1. SiI3 on Mo(111): r²SCAN+rVV10//rev-vdW-DF2 (remark: the same calculation in rev-vdW-DF2 missed its lab check; some starts fell apart, so it may be short-lived) formation energy w.r.t. HI(g) + SiH4(g) + H2(g) -5.89 eV
2. Pt(MeCp) adsorbed on Si-terminated PtSi(011) (axes b < a < c): RPBE//rev-vdW-DF2 (remark: the same calculation in rev-vdW-DF2 missed its lab check) formation energy w.r.t. Pt(s) + CH4(g) + H2(g) 6.87 eV
3. Ti(N(CH3)2)2(NH2)Cl2 adsorbed on N/Ti-terminated TiN(100): r²SCAN+rVV10//rev-vdW-DF2 (remark: the same calculation in rev-vdW-DF2 missed its lab check) formation energy relative to Ti(s), CH4(g), NH3(g), HCl(g) and H2(g) -4.49 eV
4. Hf(NH)F adsorbed on Hf/N-terminated HfN(100): optB88-vdW//rev-vdW-DF2 (remark: the same calculation in rev-vdW-DF2 missed its lab check) E_form using solid Hf and HF, NH3 and H2 gases as references -3.57 eV
5. an O vacancy near the interface of amorphous SiO2 on amorphous InGaZnO4 (model 2), 3.4 Å into the amorphous InGaZnO4 from interface 2, at a site bonded to 1 Ga + 1 In + 1 Zn, Fermi level at the VBM of amorphous InGaZnO4, against O2 molecules: HSE06 (remark: one site in one model; not checked against measurements) E_form(q = +1) 1.96 eV, E_form(q = 0) 4.01 eV
6. CH3CH2C adsorbed on Si-terminated ZrSi2(021) (axes c < a < b): rev-vdW-DF2 (remark: this method missed its lab check) formation energy relative to CH4(g) and H2(g) 1.95 eV
7. CF3C(O)2CHCO on Cu(111): r²SCAN+rVV10//rev-vdW-DF2 (remark: the same calculation in rev-vdW-DF2 missed its lab check) ΔE_form (ref. H2O(g), CH4(g), HF(g), H2(g)) 8.54 eV
8. Al(hfac)(CH3) adsorbed on Rh(211), hfac: hexafluoroacetylacetonate: rev-vdW-DF2 (remark: this method missed its lab check) formation energy relative to Al(s), CH4(g), H2O(g), HF(g) and H2(g) 5.29 eV
9. acac adsorbed on Ru(10-11), acac: acetylacetonate: optB88-vdW//rev-vdW-DF2 (remark: the same calculation in rev-vdW-DF2 missed its lab check) formation energy w.r.t. CH4(g) + H2O(g) + H2(g) 2.97 eV
10. interstitial H near the a-Al2O3/a-SiO2 interface, host a-SiO2, depth from interface 2: 3.5 Å, bonded neighbors: 1 O at q = +1, 2 Al at q = -1, Fermi level: VBM of a-Al2O3, reservoir: H2 molecules: HISS (remark: one site in one model; not checked against measurements) E_form(q = 0) 2.27 eV
11. MoH(NH2)Cp2 adsorbed on Mo/N-terminated β-Mo2N(001): r²SCAN+rVV10//rev-vdW-DF2 (remark: the same calculation in rev-vdW-DF2 missed its lab check; some starts fell apart, so it may be short-lived) E_form using solid Mo and CH4, NH3 and H2 gases as references 8.66 eV
12. adsorbed CH2C on Al/Sc-terminated Al3Sc(111): optB88-vdW//rev-vdW-DF2 (remark: the same calculation in rev-vdW-DF2 missed its lab check) formation energy relative to CH4(g) and H2(g) 2.23 eV
13. self-trapped holes (a peroxide at charge +2) in amorphous In-Ga-Zn oxide (In:Ga:Zn = 5:1:6), on atoms within a few Å of an O site at the top of the valence band, originally bonded to Zn at 1.96 Å, Zn at 1.98 Å, Zn at 2.00 Å, In at 2.15 Å, Fermi level at the conduction band minimum, against the perfect film: HSE06 (remark: a learned potential made the glass; not checked against measurements, and a related check on crystals missed; one site in one model) E_form, charge state +2 2.84 eV
14. AlCl2 adsorbed on the Al-terminated Al3Ta(110) surface: RPBE//rev-vdW-DF2 (remark: the same calculation in rev-vdW-DF2 missed its lab check) formation energy w.r.t. Al(s) + HCl(g) + H2(g) -2.61 eV
15. CH3N(CH2)CCHN(CH2)CH2 adsorbed on Ni-terminated δ-Ni2Si(100) (axes b < a < c): RPBE//rev-vdW-DF2 (remark: the same calculation in rev-vdW-DF2 missed its lab check) formation energy w.r.t. CH4(g) + NH3(g) + H2(g) 9.88 eV
16. O at an interstitial site in amorphous In-Ga oxide (In:Ga = 1:1 at. ratio), at a site where it rests at charge 0 as a peroxide ion, with O bonded to Ga at 1.92 Å, Ga at 2.08 Å, In at 2.56 Å, and O bonded to Ga at 2.07 Å, In at 2.12 Å, Fermi level at the conduction band minimum, against ½O2: HISS (remark: a learned potential made the glass; not checked against measurements, and a related check on crystals missed; one site in one model) E_form, charge state 0 1.13 eV, E_form, charge state -2 -1.07 eV